First-principles data

When Y2CTe (space group R-3m) is calculated with r²SCAN, the reflectivity (450 nm) is 25 %, the reflectivity (550 nm) is 37 %, the reflectivity (633 nm) is 37 % and the reflectivity (650 nm) is 37 %. When CdAu2F12 (space group C2/c) is calculated with r²SCAN, the shortest Au–F bond length is 1.88 Å and the shortest Cd–F bond length is 2.23 Å. When La2CuInSe5 (space group Cmc21) is calculated with r²SCAN, the K/μ is 2.34, the longitudinal wave speed c_L is 4.15 km s⁻¹, the transverse wave speed c_T is 2.17 km s⁻¹, the mean acoustic wave velocity is 2.42 km s⁻¹, the T_Debye is 249 K and the glass limit of κ_lat is 0.56 W/mK. When Ti4InSiN2 (space group P-6m2) is calculated with r²SCAN, the ⟨V_Bader⟩(Ti) is 9.8 Å^3, the ⟨V_Bader⟩(In) is 24.1 Å^3, the ⟨V_Bader⟩(Si) is 20.2 Å^3 and the ⟨V_Bader⟩(N) is 11.5 Å^3.